First-principles data

Formula & Symmetry & System & Theory & Calculated lowest direct bandgap [eV] \\
\hline
BaAg$_{2}$Te$_{2}$ & Pnma & - & HSE06 & 1.548 \\
AgBSe2 & I-42d & - & HSE06 & 2.643 \\
InGa$_{2}$P$_{2}$Sb & Cm & (0 1 0)-oriented surface, 8.2 Å film & SCAN+rVV10 & 1.326 \\
BaAs$_{3}$ & P2$_{1}$/c & (0 0 1)-oriented surface, 8.5 Å film & GW (G0W0@r2SCAN) & 1.312 \\
Cd$_{2}$SnS$_{2}$Se & P3m1 & (11$\bar{2}$0)-oriented surface, 4.0 Å film & HISS & 3.206 \\
Pb$_{5}$STe$_{4}$ & R$\bar{3}$m & (11$\bar{2}$0)-oriented surface, 6.7 Å film & rSCAN & 0.219 \\
Hg$_{2}$SeTe & Pmn2$_{1}$ & (1 0 0)-oriented surface, 6.7 Å film & LAK & 0.927 \\
TaIrO$_{4}$ & C2/m & (1 0 0)-oriented surface, 5.9 Å film & sX-LDA & 2.624 \\
FrGaS$_{2}$ & C2/c & (0 0 1)-oriented surface, 10.9 Å film & TASK & 4.219 \\
Rb$_{2}$HgGeSe$_{4}$ & I$\bar{4}$ & - & HSE06 & 1.949 \\
Na$_{4}$HgP$_{2}$ & R$\bar{3}$m & (11$\bar{2}$0)-oriented surface, 7.5 Å film & PBEsol & 0.472 \\
CaLa$_{2}$ThN$_{4}$ & I4/mmm & (1 0 0)-oriented surface, 12.8 Å film & r2SCAN & 1.153 \\
GaAl$_{4}$P$_{4}$As & Imm2 & (1 0 0)-oriented surface, 7.8 Å film & TASK & 2.210 \\
Na$_{3}$H$_{2}$I & Immm & (1 0 0)-oriented surface, 8.6 Å film & HSE06 & 4.497 \\
CoCl$_{3}$ (cobaltic chloride) & R$\bar{3}$ & isolated sheet, 3 layers & MVS & 1.564 \\
In$_{5}$NP$_{4}$ & R3m & (11$\bar{2}$0)-oriented surface, 6.1 Å film & HISS & 1.849 \\